crystal	system	theory	remark	result
bare α-Al2O3(0001)	Cl atom (in Cl3Ge; bonded to Ge, and to Al of the surface) of reacted GeCl4 (split into Cl3Ge (on Al and O) and Cl (on Al)), coverage 0.73 per nm²	HSE06 ΔSCF on r2SCAN+rVV10 geometries	its lab check passed, but had no case like this; other products may be lower	core-level Cl 2p3/2 binding energy (from the vacuum level of the adsorbate-free surface, calibrated to one measured line) 205.75 eV
Rh(111) (clean surface)	Cl atom (bonded to 3 Rh of the surface; one of 4 alike) of reacted GeCl4 (split into Ge (on Rh) and 4 × Cl (on Rh)), surface coverage 1.01 nm⁻²	r2SCAN ΔSCF on r2SCAN+rVV10 geometries	its lab check passed, but had no case like this; other products may be lower	core-level Cl 2p3/2 binding energy (from the Fermi level, calibrated to one measured line) 198.59 eV
bare Cu(111)	Cl atom (bonded to Zr, and to Cu of the surface; one of 4 alike) of intact adsorbed ZrCl4, coverage 1.14 per nm²	PBEsol ΔSCF on r2SCAN+rVV10 geometries	its lab check passed, but had no case like this	core-level Cl 2p3/2 binding energy (from the Fermi level, calibrated to one measured line) 198.46 eV
bare monoclinic HfO2(-111)	Cl atom (in Cl3Hf; bonded to Hf, and to Hf of the surface; one of 2 alike) of the adsorbed product of the step HfCl4 → HfCl3* + Cl*, coverage 0.76 per nm²	HSE06 ΔSCF on r2SCAN+rVV10 geometries	its lab check passed, but had no case like this; the product may have lower forms	core-level Cl 2p3/2 binding energy (from the vacuum level of the adsorbate-free surface, calibrated to one measured line) 203.98 eV
Mo(110)-(2×1) with 0.5 ML of O in threefold hollow sites	Cl atom (bonded to Mo; Cl-Mo 2.23 Å; one of 2 alike) of intact adsorbed MoCl5, surface coverage 0.89 nm⁻²	RPBE ΔSCF on r2SCAN+rVV10 geometries	its lab check passed, but had no case like this; partly dissociated, with a bond stretched by over 18%; at best metastable, as a reacted form is lower	core-level Cl 2p3/2 binding energy (from the Fermi level, calibrated to one measured line) 198.34 eV
Ir(111) (clean surface)	Cl atom (bonded to 3 Ir of the surface) of the adsorbed product of the step TaCl5 → TaCl4* + Cl*, surface coverage 0.98 nm⁻²	PBEsol ΔSCF on r2SCAN+rVV10 geometries	its lab check passed, but had no case like this; the product may have lower forms	core-level Cl 2p3/2 binding energy (from the Fermi level, calibrated to one measured line) 198.86 eV
clean Ge(100)-p(2×2) with buckled dimers	Cl atom (in Cl2HSi; bonded to Si; one of 2 alike) of reacted SiHCl3 (split into Cl2HSi (on Ge) and Cl (on Ge)), surface coverage 0.78 nm⁻²	HSE06 ΔSCF on r2SCAN+rVV10 geometries	its lab check passed, but had no case like this; other products may be lower	core-level Cl 2p3/2 binding energy (from the vacuum level of the adsorbate-free surface, calibrated to one measured line) 204.47 eV
SiO₂ film on the Si(001) substrate in model 2	added Cl atom (bonded to 2 Si at 2.25 to 2.26 Å with an angle of 105°; 0.2 Å into the Si from the interface) at a regular Si-Si bond with added Cl (charge +1; 1.5 Å into the Si from the interface) in a stack	r2SCAN ΔSCF on HSE06 geometries	atoms' shifts narrowly missed their lab check; one small model of the interface; the named bond stays whole, and another breaks	core-level Cl 2p3/2 binding energy (from the valence band maximum of Si, calibrated to one measured line) 200.41 eV